Simulation summary

A C atom (bonded to H and 2 N; C-N 1.33 to 1.35 Å) of intact adsorbed 1,2,4-triazole on adsorbate-free Cu(111) (adsorption density 1.14 nm⁻²) was studied in PBEsol ΔSCF on r2SCAN+rVV10 geometries (remark: not checked against measurements), where its core-level C 1s binding-energy shift (relative to C bonded to H and 2 N in gaseous triazole, 1.32 and 1.36 Å from its heavy neighbours, after adding the adsorbate-free surface's work function) equals -1.19 eV.
a pair of neutral Ti and Sn atoms in vacuum (lowest electronic state found, positive when Sn carries the partial positive charge) was studied in scalar-relativistic r2SCAN, where its electric dipole moment μ(r = 1.2 Å) equals -6.01 D, its electric dipole moment μ(r = 1.3 Å) equals -5.58 D, its electric dipole moment μ(r = 1.4 Å) equals -2.82 D, its electric dipole moment μ(r = 1.5 Å) equals -2.69 D, its electric dipole moment μ(r = 1.6 Å) equals -2.36 D and its electric dipole moment μ(r = 1.8 Å) equals -1.90 D.
Within r²SCAN, the O–Al complex (O_i–Al_Ga) in IGZO (InGaZnO4) (No. 10) (Ga and Zn ordered in rows, charge +1, C1 but nearly Cs symmetry, atom: the defect's O, with 1 O and 2 In as neighbours) (remark: a nearby empty level may soften the modes too much) is found to have an ωE (stiffest axis, all other atoms clamped) of 790 1/cm, a single-atom vibrational frequency along the axis of intermediate stiffness with all other atoms frozen of 342 1/cm and a single-atom vibrational frequency in the softest direction with all other atoms frozen of 280 1/cm.
Within r²SCAN, N on O's site in amorphous In-Zn oxide (In:Zn = 1:5) (mean over sites) (remark: a learned potential made the glass; not checked against measurements, and a related check on crystals missed; a single hole may be bound too weakly) is found to have a (+/0) charge transition level below the CBM of 0.47 eV, a (0/−) charge transition level below the CBM of 0.29 eV, a (+/0) charge transition level above the VBM of 0.47 eV and a (0/−) charge transition level above the VBM of 0.65 eV.
CHCH2CCCHCHC* dissociation to CHCHCCCHCHC* + H* at the (211) surface of iridium was studied in rev-vdW-DF2 (remark: not checked against measurements), where its ΔrE for separately adsorbed species equals -0.32 eV.
Within rev-vdW-DF2//r2SCAN+rVV10, the reaction O-H* + Ru(cymene)(chd) → O-Ru(chd)(cymene·H)* (Ru(cymene)(chd) = (1,3-cyclohexadiene)(p-cymene)ruthenium) on Cu2O(100) model of the Cu native oxide, with 5.6 bridging OH sites per nm² (1.43 nm² supercell) (remark: r2SCAN+rVV10 missed its lab check on barriers; a lower path may exist) is found to have an ETS − E(separated reactants) of 0.85 eV.
Within HSE06 ΔSCF on r2SCAN+rVV10 geometries, a surface O atom (bonded to H and 2 Hf; donating an H bond to O; 0.1 Å above the adsorbate-free surface's top heavy atom) beside reacted H2O (split into OH (on Hf) and H (on O)) on bare (-111) surface of monoclinic HfO2 (adsorption density 0.76 nm⁻²) (remark: its lab check passed, but had no case like this; other products may be lower) is found to have an O 1s binding energy (referenced to the vacuum level of the adsorbate-free surface, calibrated to one measured line) of 536.46 eV and a ΔBE(O 1s) vs. the substrate peak of 0.98 eV.
Within PBE0-D3(BJ), the gas-phase reaction MnCl3 → MnCl2 + Cl is found to have a bond dissociation energy at 298 K (as an enthalpy) of 172.3 kJ mol⁻¹ and an entropy of reaction at 298 K and 1 bar of 107 J/(mol K).
Within r2SCAN+rVV10, the reaction O-H* + Ru(EtCp)2 → O-Ru(EtCp)* + EtCpH (Ru(EtCp)2 = bis(ethylcyclopentadienyl)ruthenium) at a full inhibitor layer of acetylacetone (enol) (bound by Hacac + OH* → C5H7O2* + H2O; 3.6 per nm²), less one molecule per cell, on amorphous Al2O3 with 7.2 OH per nm² (1.11 nm² cell) (remark: an unconfirmed saddle; one patch of a glass that a learned potential made; the slab has a lower form) is found to have a Bader charge of the reacting O atom at the transition state of -1.37 e, a Bader charge of the reacting H atom at the transition state of 0.15 e, a Bader charge of the reacting Ru atom at the transition state of 0.79 e and a Bader charge of the reacting C atom at the transition state of -0.08 e.
Within r2SCAN+rVV10 with HSE06 band edges, a Sn substitutional on Se in hexagonal cadmium selenide (chemical potentials referenced to the elemental phases) (remark: not checked against measurements) is found to have a midgap formation energy of 3.50 eV and a favored charge state for the Fermi level at the gap center of 1 e.
An O atom (bonded to 1 In and 2 Ga; 2.85 Å from the defect) at interstitial H (charge -1; as a hydroxyl; nearest metals Zn at 2.3 Å, Ga at 2.5 Å, Zn at 2.6 Å, In at 2.8 Å and Zn at 2.9 Å) in amorphous In-Ga-Zn-O (In:Ga:Zn = 4:2:3) was studied in HSE06 on r2SCAN geometries (remark: such values missed their lab check; a learned potential made the glass; it may ionize in a larger cell; metals trap two of the electrons, and in HSE06 such forms are almost never as stable as charge +1; includes a lasting rearrangement of the glass), where its C_Q(¹⁷O) equals 6.24 MHz.
aluminum (Al) (No. 225) ([100] compression with full transverse and shear relaxation) was studied in r²SCAN, where its smallest aluminum–aluminum separation at maximum stress between atoms that were neighbours at zero strain equals 2.74 Å and its length of the longest original Al–Al bond at the stress maximum equals 2.96 Å.
Within r2SCAN+rVV10, initially bare NiSi(010), in the setting Pnma, whose b is the shortest axis, after adsorbing 3.5 Br per nm² (1.13 nm² cell) (remark: a rebuilt layer, which a real surface needn't reach; the starting surface has a lower form) is found to have a broken back-bond count per simulation cell of 4.
Within r2SCAN+rVV10, a self-standing TiO2(010) film of 7 cationic layers derived from the bulk brookite structure (pristine surface, indexed using lattice parameters 9.2, 5.4 and 5.1 Å) (remark: not checked against measurements) is found to have a d_1,2 (cation layers numbered from the surface, mean of both surfaces) of 2.692 Å, a d_2,3 (cation layers numbered from the surface, mean of both surfaces) of 2.721 Å and a d_3,4 (cation layers numbered from the surface, mean of both surfaces) of 2.720 Å.
Within HSE, O interstitial in amorphous In-Zn-O (In:Zn = 2:1) (mean of the values at the individual sites) (remark: a learned potential made the glass; not checked against measurements, and a related check on crystals missed) is found to have a (0/2−) charge transition level above the VBM of 1.37 eV.
Tricarbonyl(trimethylenemethane)ruthenium adsorbed on a full inhibitor layer of butylamine (bound by BuNH2 → C4H11N*; 1.7 per nm²) on a-Si3N4 slab terminated by NH2 (4.3 nm⁻²) and NH (4.3 nm⁻²) (1.16 nm² supercell) was studied in transition-state theory on HSE06-D3(BJ)//r2SCAN+rVV10 (remark: not checked against measurements; one patch of a glass that a learned potential made; the reference layer relaxed to a lower form; the slab has a lower form; with estimated vibrations), where its Arrhenius activation energy Ea,des for desorption of the intact molecule, T = 250 °C equals 0.67 eV, its lg(k_des/s⁻¹), molecular desorption, T = 150 °C equals 9.5, its lg(k_des/s⁻¹), molecular desorption, T = 250 °C equals 11.1 and its lg(k_des/s⁻¹), molecular desorption, T = 350 °C equals 12.1.
Within DD-r2SCAN, the Si–B complex (Si_Al–B_Al) in 2H-aluminum nitride (minimum-energy configuration at every charge state) (remark: not checked against measurements) is found to have a (+/0) charge transition level above the VBM of 5.49 eV, a pressure coefficient of the (+1/0) transition level relative to the valence band maximum of 18 meV/GPa and a rate of change with pressure of EC − ET for the (+1/0) level of 26 meV/GPa.
Within HSE, an O vacancy near the interface of SiO2 on Si3N4 (0.2 Å into the amorphous Si3N4 from interface 1, at a site bonded to 2 Si) (remark: one site in one model; one charge is only metastable; the glass itself may hold the carrier; the defect moves or rebonds away from this site; not converged with the cell's size; this method missed its lab check) is found to have an ε(+2/0) − E_VBM, a-Si3N4 of -0.19 eV, a trap depth below the conduction band of amorphous Si3N4, +2/0 transition of 4.64 eV, an ε(+2/0) − E_VBM, a-SiO2 of 2.23 eV and a trap depth below the conduction band of amorphous SiO2, +2/0 transition of 5.25 eV.
The C–Al complex (C_Si–Al_Si) in quartz (silica) (No. 154) (charge 0, spin 1/2, about C1 symmetry, nucleus: Si with 4 O at 1.60 to 1.66 Å, 1.66 Å from the atom with the most spin) was studied in HSE (remark: the isotropic part lacks core polarization), where its A_iso(²⁹Si) equals 37.8 MHz and its ²⁹Si anisotropic HFCC A_aniso (A∥ = A_iso + 2A_aniso) equals -0.78 MHz.
P42/nmc tetragonal ZrO2 containing 3.12% germanium and 3.12% titanium on the metal sites (zero stress, one Zr30GeTiO64 special quasirandom structure (SQS)) was studied in r2SCAN+rVV10, where its average Bader charge of Ge equals 2.49 e, its average Bader charge of Zr equals 2.70 e, its average Bader charge of Ti equals 2.34 e and its average Bader charge of O equals -1.34 e.
Within ωB97M-V//ωB97X-D3(BJ), gaseous C2HF5 (name: pentafluoroethane) is found to have a F(2p) character of the hole left by vertical ionisation of 63 %, a C(2p) character of the hole left by vertical ionisation of 21 %, a H(1s) character of the hole left by vertical ionisation of 9 % and an RMS radius of the orbital vacated by vertical ionization of 1.6 Å.
The Sn–N complex (Sn_Ga–N_O) in beta-gallium oxide (charge state 0, O site with 4 Ga neighbours at 1.87–2.07 Å and Ga site with 6 O neighbours at 1.94–2.07 Å) was studied in r²SCAN (remark: such values missed their lab check), where its initial-state O 1s core-level binding-energy shift relative to the perfect crystal (single atom 2.2 Å from the defect center, lower value of the 2 inequivalent sites at that distance) equals -0.02 eV, its initial-state O 1s core-level binding energy shift relative to the pristine crystal for an atom 2.2 Å from the defect center (higher value of 2 inequivalent site types at that distance) equals 0.10 eV, its O 1s binding energy shift relative to defect-free bulk in the initial-state approximation (single atom 2.4 Å from the defect centre) equals 0.26 eV, its O 1s binding energy shift relative to defect-free bulk in the initial-state approximation (single atom 2.5 Å from the defect centre) equals 0.27 eV, its initial-state O 1s core-level shift (ΔBE) from the pristine host for one atom in the shell 3.1 Å from the defect center, 4th of the shell's 4 site classes in descending order of value equals -0.32 eV and its mean initial-state O 1s binding energy shift from the pristine crystal for 2 atoms at 3.1 Å from the defect centre, 3rd highest in value of 4 inequivalent sets there equals -0.09 eV.
Within r²SCAN, a substitutional Ir dopant in diamond (carbon) (minimum-energy configuration at every charge state) is found to have a relaxation volume ΔV_rel of the +1 charge state, Fermi energy at the valence band edge of 13.6 Å3, a relaxation volume ΔV_rel of the +1 charge state, Fermi energy at the conduction band edge of 14.4 Å3, a sensitivity of the defect formation energy to biaxial tensile strain in the (001) plane, charge state +1, electron chemical potential at the VBM of -683 meV/% and a ∂E_form/∂ε for [110] uniaxial loading with free lateral relaxation, tensile strain positive, charge +1, Fermi energy at the VBM of -337 meV/%.
gaseous BMe2(OH2) (name: aquadimethylboron) was studied in ωB97X-D3(BJ), where its ZPE equals 2.765 eV.
the gas-phase reaction AlCl2(OtBu) → AlCl(OtBu) + Cl was studied in CCSD(T)//PBE0-D3(BJ) (remark: not checked against measurements), where its bond dissociation energy at 298 K (as an enthalpy) equals 486.5 kJ mol⁻¹.
Within r²SCAN, H impurity at the fcc Rh Σ9 (221)[1-10] symmetric tilt GB (interstitial solute, areal density 2.31 nm⁻²) is found to have a nearest-neighbor H-Rh distance (shortest) of 1.86 Å, a Q_Bader of solute H of -0.09 e and a change in grain boundary normal expansion with respect to the clean boundary of 0.04 Å.
Within ωB97M-V/C-PCM//B3LYP-D4, the aqueous reaction HCl + Ti(OH)3(OHf(OH)3) → HfCl(OH)3 + Ti(OH)4 (undissociated molecules at 1 mol/L in pure water, no explicit solvent) (remark: checked against only a few measurements) is found to have a G(products) − G(reactants) at 25 °C of -32.1 kJ mol⁻¹.
Within PBEsol on r2SCAN+rVV10 geometries, a free-standing (100) film of 6 cation layers cut from rutile (P42/mnm) SnO2 (2×1 cell, with 1 NH3 taken up on each face per 30 Å² cell) (remark: not checked against measurements) is found to have a specific surface energy (mean of both faces, relative to the crystal and free NH3 at 0 K) of 0.39 J m-2, an E_rel (refs. bulk P42/mnm rutile and free NH3, 0 K) of 124.3 meV per cation and an average adsorption energy E_ads per NH3 molecule, referenced to the clean slab (negative if favourable) of -1.658 eV.
Within HSE06 (relaxed in HSE06), one H atom captured in an O vacancy in a-InGaZnO_x (In:Ga:Zn = 1:1:2) (mean of the values at the individual sites) (remark: a learned potential made the glass; not checked against measurements) is found to have a lowest single-hop barrier from metal-bound H to hydroxyl, charge state +1 of 1.23 eV and a smallest activation energy for an elementary H jump between metal cations, charge state +1 of 1.79 eV.
Within DD-RSH-CAM, a B substitutional on Te in zincblende zinc telluride is found to have a photoluminescence linewidth at 300 K for recombination of a conduction-band electron with the defect in charge state -1 of 0.34 eV.
Within a mean-field microkinetic model on optB88-vdW//rev-vdW-DF2 (worse than guessing on published processes), thermal-mode ALD Ru on Ru(0001) (precursor: RuF5, co-reactant: SiH4) (doses: 10 Pa for 2 s then 100 Pa for 10 s, with 5 s purges) (remark: this model missed its lab check; some by-products' volatility is assumed; self-limited growth) is found to have a net Ru GPC at 100 °C of 1.7 atoms/nm², a net Ru GPC at 300 °C of 6.0 atoms/nm² and a net Ru GPC at 400 °C of 10 atoms/nm².
substitutional C at the O site in an amorphous Al2O3 stack between W(110) electrodes with 6.2 extra O/nm² (1.2 Å from the terminating plane of the electrode at interface 1, local bonding 1 Al + 3 W, density per area 8.8×10¹³ cm⁻²) was studied in r²SCAN (remark: one site in one model; not checked against measurements), where its defect formation energy with EF fixed at the electrode's Fermi level and graphite and O2 molecules as reservoirs equals 4.35 eV.